{"compound": "Ba4HfZrSn2O12", "space_group": "I4/mmm", "method": "optB88-vdW", "mean electron mass [electron masses]": 0.30}